- Hf6ZrNbN8 (P3m1): PET-OMAD-S (machine-learned potential) single-crystal elastic constant C44 135.3 GPa, ν (Hill average) 0.255
- AgLiCdSiSe4 (No. 82): PET-OMAD-S+D3(BJ) (machine-learned potential) single-crystal elastic constant C44 14.31 GPa, maximum phonon frequency at Γ (simulation cell) 432.1 cm-1, ν (Hill average) 0.372, longitudinal sound velocity v_l (polycrystalline) 3.642 km s⁻¹, transverse elastic wave velocity in the polycrystal 1.644 km s⁻¹, elastic Debye temperature θ_D 193.8 K